DFT results

A sheet of In6Se5S (+2% uniaxial strain along a shortest lattice vector, other dimensions held) was studied in r2SCAN+D3(BJ), where its CBM depth below vacuum equals 4.4 eV.

A sheet of germanium monoselenide (in-plane εxx = εyy = +0.8%) was studied in PW91, where its CBM depth below vacuum equals 3.5 eV.